First-principles data

formula, space group, case, functional, remark, result
YRuIr, Imma, -1.5% biaxial strain in the (001) plane, r2SCAN meta-GGA, -, maximum distance from Ir to its first-shell neighbors 2.679 Å; out-of-plane strain ε_⊥ for the (001) orientation 2.048 %
CsRb2Ir3S6, Cm, -1% biaxial strain in the (001) plane, HSE06 hybrid DFT, -, maximum distance from Ir to its first-shell neighbors 2.411 Å; out-of-plane strain ε_⊥ for the (001) orientation 0.726 %
Ir₅Pt, "Cmmm, no. 65", ε_biax = +2% in the (001) plane, r2SCAN meta-GGA, -, maximum distance from Ir to its first-shell neighbors 2.829 Å; out-of-plane strain ε_⊥ for the (001) orientation -1.659 %
VMnIrNi, Pmmm, +2% uniaxial strain along [100], r2SCAN meta-GGA, doubtful, maximum distance from Ir to its first-shell neighbors 2.663 Å; mean lateral strain ε_lat -0.685 %
Sr2IrCd, Cm, +1.5% biaxial strain in the (001) plane, DFT (PBEsol), -, maximum distance from Ir to its first-shell neighbors 2.687 Å; out-of-plane strain ε_⊥ for the (001) orientation -2.008 %
MgIr3, Imm2, -, r2SCAN meta-GGA, -, maximum distance from Ir to its first-shell neighbors 2.813 Å
IrSiY₂, "Amm2, no. 38", +2% [001] uniaxial strain, r2SCAN meta-GGA, -, maximum distance from Ir to its first-shell neighbors 2.463 Å; mean lateral strain ε_lat -0.657 %
Ir₂O₈TaV, "Immm, no. 71", ε_biax = -1% in the (001) plane, r2SCAN meta-GGA, -, maximum distance from Ir to its first-shell neighbors 1.996 Å; out-of-plane strain ε_⊥ for the (001) orientation 0.408 %
B19 IrW, -, ε_biax = -2.25% in the (010) plane, r2SCAN meta-GGA, -, maximum distance from Ir to its first-shell neighbors 2.805 Å; out-of-plane strain ε_⊥ for the (010) orientation 1.412 %
Ir2CoNi, C2/m, +0.75% uniaxial strain along [100], r2SCAN meta-GGA, -, maximum distance from Ir to its first-shell neighbors 2.663 Å; mean lateral strain ε_lat -0.153 %